First-principles data

Calculations on an O atom (bonded to 1 In, 1 Ga and 1 Zn; 3.14 Å from the defect) at an O vacancy holding one H (charge +1; as H on metal; the missing O was bonded to 2 In, 1 Ga and 1 Zn; nearest metals Ga at 1.7 Å, Zn at 2.0 Å, In at 2.6 Å, In at 2.9 Å and Ga at 3.2 Å) in a-InGaZnO4 (low density, 5.53 g/cc) with r2SCAN (remark: not checked against measurements; a learned potential made the glass; without the cell's charged background, about 0.2 eV higher per unit of positive charge; with the core hole its sign may differ) yield an initial-state contribution to the O 1s binding energy shift from the average over O atoms in the defect-free film of 0.30 eV and a change in the atom's initial-state O 1s binding energy on introducing the defect of 0.05 eV.